DFT results

Crystal  Space group  System  Method  Result
YZnNiGe2 (100) surface  I-4m2, no. 119  6.0 Å film  GGA-PBEsol  work function 4.26 eV
TaW3Mo2  P4/mmm, no. 123  -  WC  density of states within about 0.4 eV of the Fermi level 0.462 states/eV per atom